First-principles data

r2SCAN+rVV10 gives Nb2TeI3 (space group No. 12) a magnetic moment of 0.0 μ_B/atom.